formula, symmetry, case, functional, remark, result
rhombohedral AuBi2As (gold bismuth arsenide), R3m, -, HSE03, -, electronic density of states near the Fermi level (within about 0.4 eV) 0.383 states/eV per atom
tetragonal Ba3Fe2O5Te, P4/mmm, "P atom occupying an O lattice site (site 2 of 2), 1 in every 15 substituted", r2SCAN+rVV10, "not the ground state; doubtful: the cells may differ in a second way, such as a distortion that only some of them made, so their differences needn't come from the stated change", electronic density of states near the Fermi level (within about 0.4 eV) 0.229 states/eV per atom; near-EF spin polarization -40.75 %
monoclinic Sr-Mg-Zn compound SrMg2Zn9, C2/m, -, DFT (PBEsol), -, electronic density of states near the Fermi level (within about 0.4 eV) 0.295 states/eV per atom
Mg6Pd2Zn, P-3m1, -, AM05, -, electronic density of states near the Fermi level (within about 0.4 eV) 0.303 states/eV per atom
LaYRh2Ge4, C2/m, "Pb substituting for Ge (site 2 of 3), 1 in 16", vdW-DF3-opt2, -, electronic density of states near the Fermi level (within about 0.4 eV) 0.440 states/eV per atom
ZrTi6N7, I4/mmm, -, r2SCAN+SOC, -, electronic density of states near the Fermi level (within about 0.4 eV) 0.415 states/eV per atom
tetragonal Ta-Nb compound Ta3Nb2, I4/mmm, "Sc atom occupying a Ta lattice site (next to 4 Nb and 4 Ta), 1 in every 15 substituted", MS-PBEl, -, electronic density of states near the Fermi level (within about 0.4 eV) 1.341 states/eV per atom
monoclinic Pt5Ni3Si8 (platinum nickel silicide), Pm, "neutral missing Pt atom (site 1 of 5), 32-atom simulation cell", HSE06 hybrid DFT, -, electronic density of states near the Fermi level (within about 0.4 eV) 0.192 states/eV per atom
monoclinic La6GeBi2Te3, C2/m, "neutral La self-interstitial, 36-atom simulation cell", vdW-DF2, -, electronic density of states near the Fermi level (within about 0.4 eV) 0.572 states/eV per atom
monoclinic Hf6ZrC3N4, C2/m, "neutral missing C atom (site 2 of 2), 42-atom simulation cell", HSE06 hybrid DFT, -, electronic density of states near the Fermi level (within about 0.4 eV) 0.198 states/eV per atom
trigonal Rh-Pt compound Rh2Pt, P-3m1, "Ir atom occupying a Pt lattice site, 1 in every 9 substituted", MS-B86bl, -, electronic density of states near the Fermi level (within about 0.4 eV) 1.428 states/eV per atom
hexagonal tungsten carbide, P-6m2, "Zr atom occupying a W lattice site, 1 in every 18 substituted", optB88-vdW, -, electronic density of states near the Fermi level (within about 0.4 eV) 0.264 states/eV per atom
tetragonal W-Fe-Co compound WFeCo2, P4/mmm, "Cu atom occupying a Fe lattice site, 1 in every 8 substituted", MS-PBEl, -, electronic density of states near the Fermi level (within about 0.4 eV) 0.670 states/eV per atom
SrFeB, P4/nmm, -, HSE06 hybrid DFT, -, electronic density of states near the Fermi level (within about 0.4 eV) 0.397 states/eV per atom; near-EF spin polarization -1.88 %; maximum local spin moment 1.569 μB
trigonal VSnS2Se2, P-3m1, -, rev-vdW-DF2, -, electronic density of states near the Fermi level (within about 0.4 eV) 0.397 states/eV per atom; near-EF spin polarization 63.04 %; maximum local spin moment 1.152 μB
A15 V3Pd, Pm-3n, "Nb atom occupying a vanadium lattice site, 1 in every 24 substituted", r2SCAN+SOC, -, electronic density of states near the Fermi level (within about 0.4 eV) 1.260 states/eV per atom
trigonal TaPt3Se6Te2, P3m1, "neutral antisite Te on the Pt sublattice (site 3 of 3), 36-atom simulation cell", mBEEF, -, electronic density of states near the Fermi level (within about 0.4 eV) 0.351 states/eV per atom
tetragonal La-Sc-Ga compound LaScGa2, P4/mmm, "Li atom occupying a Ga lattice site, doped with 5% lithium", HSE06 hybrid DFT, -, electronic density of states near the Fermi level (within about 0.4 eV) 0.460 states/eV per atom
hexagonal W-Al compound WAl5, P6322, "Pb atom occupying a W lattice site, 1 in every 8 substituted", HSE06 hybrid DFT, -, electronic density of states near the Fermi level (within about 0.4 eV) 0.249 states/eV per atom
TaFe4Zn, F-43m, -, r2SCAN meta-GGA, -, electronic density of states near the Fermi level (within about 0.4 eV) 0.636 states/eV per atom; near-EF spin polarization -8.89 %; maximum local spin moment 2.219 μB
oP10-chromium tetraboride, -, -, r2SCAN meta-GGA, -, electronic density of states near the Fermi level (within about 0.4 eV) 0.108 states/eV per atom; modulus of rigidity (Hill average) 280.7 GPa; polycrystalline Young's modulus (Hill) 632.1 GPa; ν_VRH 0.126; polycrystalline P-wave velocity 12.30 km s⁻¹; polycrystalline transverse sound velocity 8.044 km s⁻¹
TiAu9, C2/m, "neutral Au vacancy (site 1 of 5), 30-atom cell", r2SCAN meta-GGA, -, electronic density of states near the Fermi level (within about 0.4 eV) 0.447 states/eV per atom
tetragonal Sc-Sn-Bi compound Sc2Sn3Bi, I41/amd, "Ge atom occupying a Sn lattice site (next to 2 Bi, 6 Sc and 4 Sn), 1 in every 12 substituted", DFT (PBEsol), doubtful: it relaxed to a cell whose proportions differ from the given one's by over 8%, electronic density of states near the Fermi level (within about 0.4 eV) 0.479 states/eV per atom
1T-ZrTe2, P-3m1, -, OFR2, -, electronic density of states near the Fermi level (within about 0.4 eV) 0.272 states/eV per atom